Computed values

crystal & symmetry & theory & result & measured \\
\hline
sodium niobium molybdenum oxide NaNbMoO6 & No. 46 & r²SCAN+U & calculated density 3.64 g/cm^3; energy relative to competing phases 53 meV/atom & - \\
LaRhAs & I41md & PBE & calculated density 7.88 g/cm^3; energy relative to competing phases -51 meV/atom; E_coh 5.45 eV atom⁻¹; electronic density of states at the Fermi level N(E_F) 0.54 per eV per atom & - \\
GeNCl & No. 129 & r²SCAN+D4 & calculated density 3.63 g/cm^3; energy relative to competing phases 212 meV/atom & - \\
VFe & Pm-3m & r²SCAN+rVV10 & calculated density 7.12 g/cm^3; energy relative to competing phases 56 meV/atom; E_coh 4.98 eV atom⁻¹; electronic density of states at the Fermi level N(E_F) 0.80 per eV per atom & - \\
V2Si & I422 & r2SCAN & calculated density 5.43 g/cm^3; energy relative to competing phases 131 meV/atom; E_coh 5.12 eV atom⁻¹; electronic density of states at the Fermi level N(E_F) 0.82 per eV per atom & V2Si (phase not stated): density 5.48 g/cm³ (288 to 298 K) \\
indium titanium nitride In2Ti5N4 & No. 166 & r2SCAN & calculated density 6.38 g/cm^3; energy relative to competing phases 53 meV/atom; E_coh 5.76 eV atom⁻¹; electronic density of states at the Fermi level N(E_F) 0.44 per eV per atom & - \\
Gd2Sb & I4/mmm & r²SCAN+rVV10 & calculated density 8.39 g/cm^3; energy relative to competing phases -20 meV/atom; E_coh 4.81 eV atom⁻¹; electronic density of states at the Fermi level N(E_F) 0.47 per eV per atom & - \\
indium aluminum fluoride InAlF6 & No. 148 & r²SCAN+rVV10 & calculated density 4.44 g/cm^3; energy relative to competing phases 2 meV/atom; E_coh 4.84 eV atom⁻¹ & - \\
Ca-Ho-Al compound CaHoAl6 & No. 187 & r2SCAN & calculated density 3.83 g/cm^3; energy relative to competing phases 35 meV/atom; electronic density of states at the Fermi level N(E_F) 0.39 per eV per atom & - \\
indium fluoride InF3 & No. 167 & r²SCAN+rVV10 & calculated density 5.11 g/cm^3; energy relative to competing phases 9 meV/atom; E_coh 4.16 eV atom⁻¹ & density 4.39 g/cm³ (hexagonal, 298 K), cohesive energy 4.31 eV per atom (heats of formation) \\
calcium palladium hydride CaPdH & No. 123 & r2SCAN & calculated density 5.37 g/cm^3; energy relative to competing phases 65 meV/atom; E_coh 3.47 eV atom⁻¹; electronic density of states at the Fermi level N(E_F) 0.28 per eV per atom & - \\
rock-salt ThN & - & PBE & calculated density 11.80 g/cm^3; E_coh 7.33 eV atom⁻¹; electronic density of states at the Fermi level N(E_F) 0.54 per eV per atom & density 11.9 g/cm³, cohesive energy 1426 kJ/mol (heats of formation) \\
lanthanum thorium nitride LaThN2 & No. 141 & r2SCAN & calculated density 9.27 g/cm^3; E_coh 6.53 eV atom⁻¹; electronic density of states at the Fermi level N(E_F) 0.307 per eV per atom & - \\
LaIrSn & P-62m & PBE & calculated density 10.66 g/cm^3; energy relative to competing phases -80 meV/atom; E_coh 5.72 eV atom⁻¹; electronic density of states at the Fermi level N(E_F) 0.75 per eV per atom & - \\
yttrium rhodium boride YRh3B2 & No. 191 & r2SCAN & calculated density 8.87 g/cm^3; energy relative to competing phases -1 meV/atom; E_coh 6.24 eV atom⁻¹; electronic density of states at the Fermi level N(E_F) 0.37 per eV per atom & - \\
barium yttrium sulfide BaYS2 & No. 166 & r2SCAN & calculated density 4.62 g/cm^3; energy relative to competing phases 51 meV/atom; E_coh 5.31 eV atom⁻¹; electronic density of states at the Fermi level N(E_F) 0.31 per eV per atom & - \\
Zr-Ag-Hg compound ZrAgHg2 & No. 123 & PBE & calculated density 11.74 g/cm^3; energy relative to competing phases 69 meV/atom; E_coh 2.29 eV atom⁻¹; electronic density of states at the Fermi level N(E_F) 0.61 per eV per atom & - \\
CsBaAs & F-43m & r²SCAN+rVV10 & calculated density 4.37 g/cm^3; energy relative to competing phases 185 meV/atom; E_coh 2.86 eV atom⁻¹ & - \\
Rh-Cu-Zn compound RhCuZn2 & No. 123 & LDA & calculated density 10.02 g/cm^3; electronic density of states at the Fermi level N(E_F) 0.20 per eV per atom & - \\
sodium hafnium phosphide NaHf4P5 & No. 12 & r2SCAN & calculated density 7.97 g/cm^3; energy relative to competing phases 18 meV/atom; E_coh 5.58 eV atom⁻¹; electronic density of states at the Fermi level N(E_F) 0.30 per eV per atom & - \\
MgTa2O6 & P-31m & r2SCAN & calculated density 7.63 g/cm^3; energy relative to competing phases 92 meV/atom; E_coh 6.90 eV atom⁻¹ & - \\
Au & P63/mmc & r2SCAN & calculated density 18.64 g/cm^3; E_coh 3.42 eV atom⁻¹; electronic density of states at the Fermi level N(E_F) 0.274 per eV per atom & Au (Fm-3m): density 19.3 g/cm³ (pure); Au (fcc, Fm-3m): cohesive energy 3.81 eV per atom \\
BiCd2InO6 & R3 & r2SCAN & calculated density 7.85 g/cm^3; energy relative to competing phases -11 meV/atom; E_coh 3.69 eV atom⁻¹ & - \\
Ag2ZnIBr3 & No. 166 & r²SCAN+rVV10 & calculated density 5.59 g/cm^3; energy relative to competing phases 45 meV/atom; E_coh 2.58 eV atom⁻¹ & - \\